DFT results

When tetragonal (P42/nmc) Hf0.5Zr0.5O2 with Ge on 3.12% of the cation sites and uncompensated vacancies on 3.12% of the O sites (stress-free, one quasi-random Zr16Hf15GeO62 cell) is calculated with DFT-LDA (remark: not checked against measurements), the mean electronic dielectric constant is 5.87.